ZrSiS1−xSex (x = 0.25) in No. 129, random substitutional alloy by r²SCAN -> formation energy from the elements -1.31 eV/atom